Computed values

compound  space group  case  method  result  experimental value
4H-carborundum  -  -  DFT-PBEsol  calculated lowest direct bandgap 3.235 eV  SiC (cubic, F-43m): smallest direct gap 6.0 eV (300 K)
In2AsBi  I-42d  (110) surface, 9.2 Å film  PBEsol+D3  calculated lowest direct bandgap 0.512 eV  -
monoclinic silicon ditelluride (SiTe2)  P21/c, No. 14  atomically thin sheet, 2 monolayers  HSE06+D3  calculated lowest direct bandgap 2.119 eV  -
ThNAt  P4/nmm  sheet, 3 layers  HSE06+D3(BJ)  calculated lowest direct bandgap 3.594 eV; hole effective mass (harmonic mean over directions) 0.340 m0  -